Calculated properties

## Co3NiSi8 in Pm-3m
GGA-PBE results
DOS within ~0.4 eV of EF: 0.267 states/eV per atom